DFT-r2SCAN gives Lu2O3 (lutetium sesquioxide) [R-3c] a shear elastic modulus of 76 GPa and a Young's modulus of elasticity of 198 GPa. In the lab, Lu2O3 (Ia-3) shows a Young's modulus of 178 GPa (ceramic). In the lab, Lu2O3 (Mn2O3 type, Ia-3) shows a shear modulus of 69.31 GPa (polycrystal, 293 K, 96% dense, resonance).